DFT results

Ru-Ir compound RuIr7 (Fm-3m) | r²SCAN (remark: without LO-TO splitting) | top optical phonon 204 cm⁻¹
Zr-Mo-Al-Ga compound Zr4Mo4Al3Ga (Amm2), +2.4% biaxial strain in the (001) plane, other dimensions held | PET-OMat-S (machine-learned potential) (remark: without LO-TO splitting) | top optical phonon 335 cm⁻¹
SnCdAu2S3Te (Cm) | r²SCAN (remark: without LO-TO splitting) | top optical phonon 344 cm⁻¹
Cd3ZnS3Se (P3m1), at 1 GPa | r²SCAN+D4 (remark: without LO-TO splitting) | top optical phonon 315 cm⁻¹
Ta4N3 (tantalum nitride) (I4/mmm), +2.4% uniaxial strain along [001] | GGA-PBEsol (remark: without LO-TO splitting) | top optical phonon 572 cm⁻¹
TlAsTe2 (R3m) | PET-OMAD-S (machine-learned potential) (remark: without LO-TO splitting) | top optical phonon 175 cm⁻¹
mercuric silicofluoride (HgSiF6) (R-3), on the lattice of HgGeF6 | r²SCAN (remark: doubtful; without LO-TO splitting) | top optical phonon 686 cm⁻¹
LuAl2N3 (lutetium aluminum nitride) (Imm2) | r²SCAN (remark: without LO-TO splitting) | top optical phonon 702 cm⁻¹
HfCdAu2Se2Te2 (Fmm2), on the lattice of Ag2CdHfSe2Te2 | HSE (remark: without LO-TO splitting) | top optical phonon 215 cm⁻¹
V3Mo5 (P4/mmm), at 16 GPa | r²SCAN (remark: without LO-TO splitting) | top optical phonon 336 cm⁻¹
V4CoTiHf2Ge4 (Amm2), at 10 GPa | r²SCAN (remark: without LO-TO splitting) | top optical phonon 363 cm⁻¹
BiLaO2S (P3m1) | r²SCAN (remark: without LO-TO splitting) | top optical phonon 405 cm⁻¹
Ti-V-Au compound Ti2VAu (P42/mmc) | PET-MAD-S 1.6 (machine-learned potential) (remark: without LO-TO splitting) | top optical phonon 316 cm⁻¹
Au5Sn (R32) | GGA-PBEsol (remark: without LO-TO splitting) | top optical phonon 142 cm⁻¹
Rb3AuBr2 (rubidium gold bromide) (Immm) | r²SCAN (remark: without LO-TO splitting) | top optical phonon 90 cm⁻¹
BeCdSe2 (beryllium cadmium selenide) (P-4m2), on the lattice of BeZnSe2 | r²SCAN+D4 (remark: without LO-TO splitting) | top optical phonon 542 cm⁻¹
Al2GeS (I-42d), -1.5% biaxial strain in the (110) plane | GGA-PBEsol (remark: without LO-TO splitting) | top optical phonon 394 cm⁻¹
Ta-Au compound Ta4Au (Fmmm), -2% biaxial strain in the (010) plane | EAM (force field) (remark: doubtful: it relaxed to a cell whose proportions differ from the given one's by over 8%; without LO-TO splitting) | top optical phonon 178 cm⁻¹
Ta-Nb compound Ta4Nb (R-3m) | MACE-MPA-0 (machine-learned potential) (remark: without LO-TO splitting) | top optical phonon 168 cm⁻¹
TlTaF6 (thallium tantalum fluoride) (R-3m) | LDA (remark: without LO-TO splitting) | top optical phonon 699 cm⁻¹
NbNi3 (Pmmn) | r²SCAN (remark: without LO-TO splitting) | top optical phonon 268 cm⁻¹
Au4Rb6BrCl (I4/mmm) | GGA-PBEsol (remark: without LO-TO splitting) | top optical phonon 112 cm⁻¹
TaRh2B4 (tantalum rhodium boride) (Immm), +1.5% uniaxial strain along [001] | GGA-PBEsol (remark: without LO-TO splitting) | top optical phonon 730 cm⁻¹
BaHfN2 (barium hafnium nitride) (P4/nmm) | GGA-PBEsol (remark: without LO-TO splitting) | top optical phonon 706 cm⁻¹